DFT results

| Formula | Case | Functional | Remark | Shortest nonbonded distance from adsorbate Si to surface O [Å] | Largest change in Si-F bond length on adsorption [Å] |
|---|---|---|---|---|---|
| SiF4 on dehydrated amorphous SiO2 with strained, exposed Si and 1.4 free OH/nm² | coverage 0.69 per nm², intact | r2SCAN+rVV10 | one small patch, and a learned potential made the glass; the surface is metastable, as it has a lower form; at best metastable, as a reacted form is lower in r2SCAN+rVV10 | 2.85 | 0.012 |